formula	symmetry	system	method	remark	result
CuZnInF₆	R3	-	r²SCAN	-	magnetic moment 0.00 μ_B/atom
BiSeCl	Pnma	-	r2SCAN+rVV10	-	ΔHf -0.82 eV atom⁻¹
AlTaO₄ (aluminum tantalate)	I4₁md	-	r²SCAN	without LO-TO splitting	top zone-centre optical mode 891 cm⁻¹
Ba₂YAsO₆	Fm3̄m	-	r²SCAN	-	mass density 6.45 g/cm^3; formation energy with respect to competing phases 54 meV per atom; cohesive energy per atom 5.65 eV atom⁻¹
2H-CuInO2	P63/mmc	-	PET-MAD, Reuss's bound at 300 K (on a structure that the potential relaxed and DFT didn't)	-	MLFF Reuss bound on the bulk modulus at room temperature 122 GPa
RbHg₂SbBr₂	Amm2	-	r2SCAN+rVV10	-	magnetic moment 0.00 μ_B/atom
KCu₃S₂	C2/m	-	r²SCAN	-	ΔHf -0.58 eV atom⁻¹
SrSbTe2	P4/mmm	-	r2SCAN+rVV10	-	calculated bandgap energy 0.00 eV
Li₂CdAl	F4̄3m	-	PBEsol	-	ΔHf -0.23 eV atom⁻¹
Ba₂CaCl₆	Immm	-	r2SCAN+rVV10	-	total (electronic + ionic) dielectric constant 8.6
LuBi₂O₄I	P4/mmm	-	HSE06	-	calculated bandgap energy 2.22 eV
ScTiNbO₆	P4₂	-	HSE06	-	calculated smallest direct gap 3.99 eV
Mg₂WMo₂O₈	Cmc2₁	-	r2SCAN with independent particles and HSE06's gap	-	ion-clamped dielectric constant within the independent-particle approximation (IPA) 6.06; Abbe number 7.7; polarization-dependent absorption edge shift 0.34 eV; theoretical maximum solar cell efficiency for a film 500 nm thick 7.0 %; α at λ = 589 nm 0.00 per μm
Mg₂AsI	P3m1	-	r2SCAN+rVV10	-	magnetic moment 0.00 μ_B/atom
MgSc₂S₄ (magnesium scandium sulfide)	P2/m	-	r2SCAN+rVV10	-	pressure derivative of the average refractive index (dn/dP) 12.89 10⁻³ per GPa; max. stress optical coefficient (SOC) 6.49 per TPa; highest AO figure of merit for longitudinal acoustic waves 9.58 10⁻¹⁵ s³/kg; largest Brillouin scattering figure of merit n⁷p²/ρv 898 10⁻⁹ m² s/kg
CsHgAs	Cmcm	-	r²SCAN	-	magnetic moment 0.00 μ_B/atom
FeCu₂Be₃	P4/mmm	-	r²SCAN	-	calculated bandgap energy 0.00 eV
LiHoS₂	R3̄m	-	r2SCAN+rVV10	4f moments left out	magnetic moment 0.00 μ_B/atom
CeCoSi₂	Cmcm	-	r²SCAN	-	V/N 16.6 Å^3/atom
Zn₂Si₂O₃(PO₄)₂	C2	-	r²SCAN	without LO-TO splitting	top zone-centre optical mode 1197 cm⁻¹
KAg4As2	R-3m	-	r2SCAN+rVV10	-	ΔHf -0.13 eV atom⁻¹
CaPt₃As	I4mm	element: Pt	a learned potential, harmonic, on a structure that the potential relaxed and DFT didn't	-	lowest zone-center optical phonon frequency (MLIP, imaginary shown as negative) 95 cm⁻¹; ML-potential frequency of the top Gamma-point phonon excluding the LO shift 307 cm⁻¹; lowest phonon frequency at cell-doubling wavevectors from a machine-learning potential (negative if imaginary) 45 cm⁻¹; most negative phonon frequency (MLIP, 0 if no imaginary modes) 0 cm⁻¹; maximum phonon frequency (machine-learning potential) 313 cm⁻¹; ⟨ωph⟩ (ML potential) 144 cm⁻¹
OsSbP	P2/m	temperature: 300	Boltzmann equation in PET-MAD, on a structure that the potential relaxed and DFT didn't	-	direction-averaged lattice thermal conductivity at room temperature from the phonon BTE with a machine-learning interatomic potential 12.58 W/(m K); largest principal value of the lattice thermal conductivity tensor at room temperature (machine learning interatomic potential, phonon BTE) 15.20 W/(m K); lattice thermal conductivity along the least conductive direction at room temperature (BTE, machine-learned potential) 8.66 W/(m K); κL,max/κL,min at room temperature (MLIP, BTE) 1.75; isotopically pure mean κL at room temperature (MLIP, BTE) 12.71 W/(m K); mean frequency-normalised phonon linewidth at room temperature from MLIP-based Boltzmann transport 0.9 %
LiInF₄	Pbcn	-	HSE06	-	calculated smallest direct gap 6.69 eV